Simulation summary

[HSE06 ΔSCF on r²SCAN geometries] amorphous InGaZnO4, Ga atom (neighbours O at 1.85, 1.85 and 1.90 Å; H at 1.60 Å; nearest metal Zn at 3.05 Å; 1.6 Å from the defect) at an O vacancy holding one H (charge +1; as H on metal; the missing O was bonded to 1 Ga and 2 Zn; nearest metals Ga at 1.7 Å, Zn at 2.2 Å, Zn at 2.3 Å, Ga at 3.2 Å and Ga at 3.4 Å) (remark: not checked against measurements; a learned potential made the glass; without the cell's charged background, about 0.2 eV higher per unit of positive charge): ΔE_B(Ga 2p) with respect to the pristine-film Ga average = 0.06 eV